DFT results

| compound | symmetry | system | method | result |
|---|---|---|---|---|
| cubic Cs2PoI6 | Fm-3m, no. 225 | +1.5% (110) biaxial strain | DFT (r2SCAN) | D_calc 4.651 g/cm^3; mean nearest-neighbour (NN) spacing 3.279 Å; shortest I–neighbor distance in the first coordination shell 3.013 Å; first-shell I bond distance (max.) 3.017 Å; strain perpendicular to the (110) plane -0.860 % |
| monoclinic SrAg2GeS3Se | P2, no. 3 | - | hybrid DFT (HSE06) | D_calc 4.839 g/cm^3; mean nearest-neighbour (NN) spacing 2.427 Å; a 6.868 Å; cell parameter along the b axis 7.806 Å; unit-cell parameter c 7.055 Å; conventional unit cell angle β 90.41 deg |
| tetragonal Ni5In2Pb | I4/mmm, no. 139 | - | DFT (r2SCAN) | D_calc 10.52 g/cm^3; mean nearest-neighbour (NN) spacing 2.658 Å; a 6.290 Å; unit-cell parameter c 5.827 Å; average distance from the Pb site to its 14 nearest neighbors 2.834 Å |
| hexagonal NaAuS | P6_3/mmc, no. 194 | - | DFT (PBEsol) | D_calc 6.771 g/cm^3; mean nearest-neighbour (NN) spacing 2.670 Å; a 4.202 Å; average distance from the S site to its 3 nearest neighbors 2.426 Å |
| trigonal Mg3Cd2ZnTe6 | P3m1, no. 156 | - | DFT (PBEsol) | D_calc 4.762 g/cm^3; mean nearest-neighbour (NN) spacing 2.754 Å; a 4.518 Å; unit-cell parameter c 22.27 Å; average distance from the Te site to its 4 nearest neighbors 2.773 Å |
| Zr3Au5 | P4/mmm | - | DFT (r2SCAN) | D_calc 13.70 g/cm^3; mean nearest-neighbour (NN) spacing 2.917 Å; a 3.555 Å; mean radius of the first coordination shell around the zirconium site 3.085 Å |
| FrLi3S2 | P-3m1 | - | DFT (PBEsol) | D_calc 2.665 g/cm^3; mean nearest-neighbour (NN) spacing 2.492 Å; a 5.869 Å; unit-cell parameter c 6.433 Å; average distance from the Li site to its 2 nearest neighbors 2.226 Å |
| monoclinic Bi4In4Se8TeS3 | Pm, no. 6 | - | rev-vdW-DF2 | D_calc 6.515 g/cm^3; mean nearest-neighbour (NN) spacing 2.731 Å; a 6.993 Å; cell parameter along the b axis 4.121 Å; unit-cell parameter c 19.09 Å; conventional unit cell angle β 94.59 deg |